MEAM (force field) run on Cu8Pt (I4/mmm) finished: Hill-averaged shear modulus GH = 49.08 GPa, Hill Young's modulus EH = 132.7 GPa, elastic stiffness c11 = 233.2 GPa, elastic stiffness c12 = 84.10 GPa, elastic stiffness c13 = 131.8 GPa, elastic stiffness c33 = 182.1 GPa
r2SCAN+rVV10 run on PtS (P42/m), Lu substituting for Pt (site 1 of 3), 1 in 16 finished: substitution energy E_sub = -2.76 eV
PBEsol+DMFT run on SnCu2SiF12 (P-1) finished: largest lasting magnetic moment of any d shell in the paramagnetic regime = 0.970 μ_B, max. d-shell μ_inst = 0.987 μ_B
DFT-r2SCAN run on ZnNi4Ca2P3 (P-4m2), neutral P on the Ni site (site 1 of 3), 30-atom simulation cell, with respect to the elemental phases finished: energy of formation = 1.87 eV
DFT-HSE06 run on MnZr5Sb2 (I4/mcm) (remark: doubtful: it includes the strain energy of another functional's geometry) finished: enthalpy of formation = -0.53 eV atom⁻¹
SOGGA11 run on Ta4ZrC3 (P6_3/mmc), Ge on the C site (site 1 of 2), 5.56% Ge doping finished: N(E) within ~0.4 eV of EF = 0.529 states/eV per atom
DFT (LDA) run on SrPt4Ga2Al (R-3m), Ca substituting for Sr, 1 in 4 (remark: doubtful: it includes the strain energy of another functional's geometry) finished: substitution energy E_sub = -0.02 eV
DFT-r2SCAN run on (010)-oriented V2Ti3C5 surface (C2/m), 4.2 Å thick film finished: work function = 3.74 eV
DFT-HSE06 run on (10-11)-oriented tungsten dinitride surface (P6_422), 11.9 Å thick film (remark: doubtful: it includes the strain energy of another functional's geometry) finished: surface energy σ = 1.70 J/m^2
PET-OMat-S (machine-learned potential) run on Ta2ZrHfSi2 (I4mm) finished: enthalpy of formation = -0.68 eV atom⁻¹
DFT-HSE06 run on Al2CuSe3I (Cm) finished: atomic volume = 25.7 Å³ per atom
TM run on tetragonal barium molybdate, Rh on the Mo site, sublattice concentration 1/4 finished: total magnetic moment per cell = 1.002 μ_B, maximum site-projected spin moment = 0.412 μ_B
BLYP run on LaY4As5 (C2/m), (110) surface, 7.8 Å film finished: VBM depth below vacuum = 3.42 eV
DFT (LDA) run on Al7P3As3Sb (Imm2), neutral As monovacancy (site 3 of 3), 28-atom simulation cell, with respect to the elemental phases (remark: doubtful: it includes the strain energy of another functional's geometry) finished: energy of formation = 4.07 eV
vdW-DF-C09 run on (100)-oriented MnKTe2 surface (I-4m2), 10.7 Å thick film (remark: doubtful: it includes the strain energy of another functional's geometry) finished: surface energy σ = 0.55 J/m^2
PBEsol+D3 run on (010)-oriented Hg5SeTe4 surface (Cm), 9.1 Å thick film (remark: doubtful: it includes the strain energy of another functional's geometry) finished: surface energy σ = 0.36 J/m^2